Calculated properties

One impact of a neutral 6.8 eV Xe atom on pristine Pt(111) (incident at 30° from the normal, on a line that passes 1.53 Å from Pt at the top and 1.72 Å from Pt at the top, slab at 0 K, at the moment of the greatest force on the projectile) was studied in RPBE on r²SCAN geometries (remark: not checked against measurements; one trajectory, not a mean), where its potential energy referenced to the undisturbed surface and a distant projectile equals 3.76 eV. Within DFT-r2SCAN, one impact of a neutral 8 eV He atom on pristine W(100) (incident along the normal, on a line that passes 0.55 Å from W at the top and 1.49 Å from W 1.5 Å below the top, slab at 0 K, at the moment of the greatest force on the projectile) (remark: not checked against measurements; one trajectory, not a mean) is found to have a potential energy referenced to the undisturbed surface and a distant projectile of 6.84 eV.